LDA gives the (0001) PtCu₃ surface (P6₃/mmc) (t_film = 4.2 Å) a calculated band gap of 0.00 eV. In experiments on bulk PtCu3 (disordered fcc (A1), Fm-3m), the band gap is 0 eV (metallic, no gap).

mTASK predicts that a neutral Te vacancy (site 5 of 6) in a sheet of Bi₅SbSe₃Te₆ (30-site supercell) (remark: doubtful) has a VBM depth below vacuum of 4.58 eV.

HISS predicts that AuSnSb (F4̄3m) (remark: doubtful) has an average DOS within approximately ±0.4 eV of the Fermi level of 0.398 states/eV per atom.

r2SCAN+D3(BJ) gives a S atom occupying a Cl lattice site (site 2 of 3) in YBiCl₆ (C2) (1/24 substitution) a total spin moment per cell of 1 Bohr magnetons.

HSE06 predicts that the (010) Hf₄NbC₂N₃ surface (Cm) (t_film = 6.8 Å) (remark: doubtful) has an average DOS within approximately ±0.2 eV of the Fermi level of 0.226 states/eV per atom.

rVV10 predicts that a freestanding sheet of HfSn₃S₄Se₄ (Cm) (layer count 1) (remark: doubtful) has a VBM depth below vacuum of 6.35 eV.

r2SCAN predicts that a neutral Ru-on-Co antisite in RuCoGaSi (F-43m) (32-atom cell, from the pure elements) has a ΔE_f of -0.97 eV.

r2SCAN+rVV10 predicts that a freestanding sheet of WMoSTe₃ (P2₁/m) (layer count 1) has an E_f of -0.29 eV per atom.

LDA predicts that ZrSHBr (R3m) has a directionally averaged hole effective mass (harmonic mean) of 1.005 m₀.

HSE06 predicts that the (100) surface of BaAgSn (P4/nmm) (12.2 Å film) (remark: doubtful: it includes the strain energy of another functional's geometry) has a specific surface energy of 0.55 J m⁻².

PBEsol predicts that a neutral Zn vacancy (site 3 of 3) in Y₂AgZn₄Al₃ (P4̄m2) (30-atom supercell, referenced to the pure elements) (remark: doubtful) has a ΔE_f of 0.93 eV.

MACE-MPA-0 (machine-learned potential) gives CaScMg₄Cu₄ (P1̄) a volume per atom of 20.2 Å³/atom.

r2SCAN gives a Ti atom occupying a Hf lattice site in HfTaN₂ (P3̄m1) (1/9 substitution) a unit cell dimension a of 2.994 angstrom, a c of 5.794 angstrom, an average of the 6 shortest interatomic distances from the doping site of 2.246 angstrom and a change in cell volume per atom of -0.913 %.

PBEsol gives a Cr atom occupying a W lattice site in ζ-Fe2N-type tungsten hemicarbide (1/16 substitution) a substitution energy E_sub of 0.04 eV.

HSE06 predicts that a sheet of HfSHBr (remark: doubtful) has an electron affinity (EA) of 3.93 eV.

PBEsol+DMFT gives the (101̄0) Y₃RhAl₃Sn₂ surface (P6̄2m) (t_film = 6.2 Å) a maximum dynamically screened moment of a d shell in the paramagnetic state of 0.005 Bohr magnetons, a max. instantaneous d moment of 1.179 Bohr magnetons and an effective mass enhancement of 1.010.

r2SCAN gives the (010) Ba₂NiB₂O₆ surface (C2/m) (t_film = 7.9 Å) a VBM depth below vacuum of 5.12 eV.

HSE06 gives K₂RbAg₃O₆ (P2/m) (remark: doubtful: it includes the strain energy of another functional's geometry) a mixing energy relative to RbAgO₂ and KAgO₂ in the Pmmm structure of 1.704 meV per atom.

PET-OMat-S (machine-learned potential) gives Mg3Y2Au4 (P-3m1) a volume per atom of 21.2 Å³/atom.

optPBE-vdW predicts that a neutral Br vacancy in K₃OBr (P4/mbm) (30-atom supercell, referenced to the pure elements) (remark: doubtful: it includes the strain energy of another functional's geometry) has a ΔE_f of 4.58 eV.

r2SCAN gives TiMoCo6 (Pmm2) (remark: doubtful) an average DOS within approximately ±0.4 eV of the Fermi level of 0.841 states/eV per atom, a spin polarization near the Fermi level of -41.73 % and a maximum site-projected spin moment of 1.545 Bohr magnetons.

r2SCAN predicts that a neutral La vacancy (next to 3 As, 2 Bi and 1 Sb) in La₄As₂SbBi (P2/m) (32-site supercell) has an average DOS within approximately ±0.4 eV of the Fermi level of 0.373 states/eV per atom.

r2SCAN gives the (112̄0) CoPt₂O₆ surface (P3̄1m) (t_film = 10.2 Å) an average DOS within approximately ±0.2 eV of the Fermi level of 0.358 states/eV per atom, a spin polarization near the Fermi level of -77.15 % and a maximum site-projected spin moment of 2.772 Bohr magnetons.

HSE06 predicts that a (11-20) film of YTlGeBr6 (about 14 Å thick (on the ordered crystal's own axes), with Cl for the outermost Br) has a calculated band gap of 4.16 eV.